crystal; symmetry; theory; lattice constant a [Å]; lattice constant c [Å]
InAl5AsSb5; #156; r2SCAN; 4.363; 21.31